First-principles data

a-InGaZnO₄ (cooled at 270 K/ps) with interstitial H
functional: DD-PBE0
remark: a learned potential made the glass; not checked against measurements; only 14 of 32 sites gave a value; in r2SCAN it would probably ionise first at some sites; a larger cell would probably lower r2SCAN's barrier at some sites
σ_sites of the minimum single-hop barrier for H moving from a metal to a hydroxyl, q = -1: 0.46 eV

missing oxygen atom in amorphous In-Ga-Zn oxide with In, Ga and Zn in the atomic ratio 1:2:1
functional: HSE
remark: a learned potential made the glass; not checked against measurements
SD over sites of the lowest one-hop vacancy diffusion barrier, charge state +2: 0.38 eV

interstitial H in amorphous In-Ga-Zn oxide (In:Ga:Zn = 2:1:1)
functional: HSE
remark: a learned potential made the glass; not checked against measurements; only 8 of 32 sites gave a value; in r2SCAN it would probably ionise first at some sites; a larger cell would probably lower r2SCAN's barrier at most sites
σ_sites of the minimum single-hop barrier for H moving from a metal to a hydroxyl, q = -1: 0.33 eV

missing oxygen atom in amorphous In-Ga-Zn oxide with In, Ga and Zn in the atomic ratio 1:4:1
functional: HISS
remark: a learned potential made the glass; not checked against measurements
SD over sites of the lowest one-hop vacancy diffusion barrier, charge state +2: 0.40 eV

H at an interstitial site in amorphous In-Ga-Zn oxide (In:Ga:Zn = 4:2:3 at. ratio)
functional: HSE
remark: a learned potential made the glass; not checked against measurements
standard deviation across sites of the minimum activation energy for a single proton jump to another O, in the +1 charge state: 0.28 eV

interstitial H in amorphous In-Ga-Zn oxide (In:Ga:Zn = 3:1:1)
functional: r²SCAN
remark: a learned potential made the glass; not checked against measurements; in r2SCAN it would probably ionise first at some sites
std. dev. of the lowest single-hop energy barrier over sites, H migration among metal sites, charge state -1: 0.29 eV

O vacancy that has trapped two H in amorphous In–Zn oxide of composition In:Zn = 1:5
functional: HSE
remark: a learned potential made the glass; not checked against measurements; a larger cell would probably lower r2SCAN's barrier at most sites
site-to-site standard deviation of the lowest single-hop barrier from two metal-bound H atoms to one metal-bound H and a hydroxyl group in charge state 0: 0.36 eV

two H at a single O vacancy site in amorphous In Ga Zn oxide with In, Ga and Zn in the atomic ratio 2:3:1
functional: r²SCAN
remark: a learned potential made the glass; not checked against measurements; in r2SCAN it would probably ionise first at some sites
std. dev. of the lowest single-hop energy barrier over sites, H migration among metal sites, charge state 0: 0.46 eV

O vacancy that has trapped two H in amorphous In–Zn oxide of composition In:Zn = 5:1
functional: HSE06 (relaxed in HSE06)
remark: a learned potential made the glass; not checked against measurements; a larger cell would probably lower r2SCAN's barrier at some sites
site-to-site standard deviation of the lowest single-hop barrier from two metal-bound H atoms to one metal-bound H and a hydroxyl group in charge state 0: 0.23 eV

H_O (one H on an O site) in amorphous In-Ga-Zn oxide with In:Ga:Zn = 2:1:2
functional: HSE06 (relaxed in HSE06)
remark: a learned potential made the glass; not checked against measurements
std. dev. of the lowest single-hop energy barrier over sites, H migration among metal sites, charge state +1: 0.87 eV

O vacancy that has trapped two H in amorphous Ga–Zn oxide of composition Ga:Zn = 1:1
functional: r²SCAN
remark: a learned potential made the glass; not checked against measurements
std. dev. of the lowest single-hop energy barrier over sites, H migration among metal sites, charge state 0: 0.56 eV
scatter across sites (one standard deviation) of the lowest single-hop barrier to association of two cation-bound H atoms into H₂ in charge state 0: 0.29 eV
site-to-site standard deviation of the lowest single-hop barrier from two metal-bound H atoms to one metal-bound H and a hydroxyl group in charge state 0: 0.19 eV

two H at a single O vacancy site in amorphous In Ga Zn oxide with In, Ga and Zn in the atomic ratio 3:1:2
functional: HISS
remark: a learned potential made the glass; not checked against measurements; in r2SCAN it would probably ionise first at some sites
std. dev. of the lowest single-hop energy barrier over sites, H migration among metal sites, charge state 0: 0.24 eV